formula & case & method & remark & transition-state energy (relative to the separated reactants) [eV] & activation barrier (from the adsorbed state) [eV] & reaction energy (from the separated reactants to the adsorbed products) [eV] & reaction energy (from the separated reactants to the separated products) [eV] \\
\hline
amorphous SiO2 with 4.1 OH per nm² & reaction [C2H2N3]* + HfCl4 → Cl* + [C2H2N3]HfCl3 at a full inhibitor layer of 1,2,4-triazole (bound by triazole + OH* → C2H2N3* + H2O; 3.4 per nm²), less one molecule per cell,, 1.45 nm² cell & rev-vdW-DF2//r2SCAN+rVV10 & not checked against measurements; one patch of a glass that a learned potential made; the slab has a lower form & 0.05 & 1.51 & -1.11 & 0.22 \\